ωB97M-V//r²SCAN+rVV10 with a CCSD(T) cluster correction run on amorphous SiO2 with 4.1 OH per nm², etch step (*O)SiF3 + HF(g) + H2O(g) → *OH + H2O(g) + SiF4(g) (HF breaking the last Si-O back bond, with H2O as the proton's relay; once the site has reacted with 1 HF), at a site where one Si atom starts bonded to F at 1.56, F at 1.57, F at 1.57, O at 1.59 Å, 1.45 nm² cell (remark: not checked against measurements; one patch of a glass that a learned potential made; one site of one small amorphous model; the surface is metastable, as it has a lower form) finished: joint adsorption energy of both molecules prior to reaction, with negative values for bound states = -1.15 eV, overall reaction energy, separated reactants to separated products = -0.08 eV, reaction energy to the adsorbed products, referenced to the separated reactants, excluding desorption = -0.94 eV, desorption energy (E_des) of both product molecules = 0.86 eV
rev-vdW-DF2//r²SCAN+rVV10 run on dimer-reconstructed Si(100)-(2×1) surface with each dimer atom capped by one H, etch step (*Si)2SiF2 + HF(g) + HF(g) → (*Si)SiF3 + *SiH + HF(g) (HF breaking the Si-Si back bond, with a second HF as the proton's relay; once the site has reacted with 1 HF), 1.18 nm² cell (remark: not checked against measurements) finished: joint adsorption energy of both molecules prior to reaction, with negative values for bound states = -0.61 eV
HSE06-D3(BJ)//r²SCAN+rVV10 with a CCSD(T) cluster correction run on β-Si3N4(0001) with NH2 and NH coverages of 6.0 and 6.0 nm⁻², etch step (*N)2(*NH)Sn(NH2) + HF(g) + H2O(g) → (*N)2(*NH)SnF + H2O(g) + NH3(g) (HF replacing NH2, with H2O as the proton's relay; Sn in place of the reacting Si atom), 1.50 nm² cell (remark: not checked against measurements) finished: simultaneous adsorption energy of both reactant molecules (below zero when bound) = -1.21 eV, overall reaction energy (isolated reactants to isolated products) = -0.53 eV, E(adsorbed products) − E(separated reactants) = -1.39 eV, combined desorption energy of the two volatile products = 0.86 eV
r²SCAN+rVV10 run on Si0.5Ge0.5(100)-2×1 capped with one H per dimer atom, etch step (*Ge)(*GeH)(*Si)SiH + HF(g) + HF(g) → (*Ge)(*GeH)(*Si)SiF + HF(g) + H2(g) (HF replacing H, with a second HF as the proton's relay), at a site where one Si atom starts bonded to H at 1.49, Si at 2.36, Ge at 2.40, Ge at 2.45 Å, 1.22 nm² cell (remark: not checked against measurements; one random arrangement of the alloy) finished: joint adsorption energy of both molecules prior to reaction, with negative values for bound states = -0.59 eV, overall reaction energy, separated reactants to separated products = -1.04 eV, reaction energy to the adsorbed products, referenced to the separated reactants, excluding desorption = -1.46 eV, desorption energy (E_des) of both product molecules = 0.42 eV
HSE06-D3(BJ)//r²SCAN+rVV10 with a CCSD(T) cluster correction run on hydrogen-passivated Ge(100)-2×1 surface with one hydrogen atom on each dimer atom, etch step (*Ge)2(*GeH)GeH + H2O(g) + NH3(g) → (*Ge)2(*GeH)Ge(OH) + H2(g) + NH3(g) (H2O replacing H, with NH3 as the proton's relay), 1.28 nm² cell (remark: not checked against measurements) finished: simultaneous adsorption energy of both reactant molecules (below zero when bound) = -0.63 eV, overall reaction energy (isolated reactants to isolated products) = 0.09 eV, E(adsorbed products) − E(separated reactants) = -0.36 eV, combined desorption energy of the two volatile products = 0.45 eV
r²SCAN+rVV10 run on amorphous HfO2 (6.7 F nm⁻²), etch step *HfF4 + *O + HF(g) + HF(g) → *HfF4-F + *O-H + HF(g) (HF splitting its H-F bond over HfF4 and O, with a second HF as the proton's relay), at a site where one Hf atom starts bonded to O at 1.96, O at 2.03, O at 2.03, F at 2.16, F at 2.18, F at 2.25, F at 2.43 Å, 1.19 nm² cell (remark: not checked against measurements; one patch of a glass that a learned potential made; one site of one small amorphous model; the surface is metastable, as it has a lower form) finished: joint adsorption energy of both molecules prior to reaction, with negative values for bound states = -1.83 eV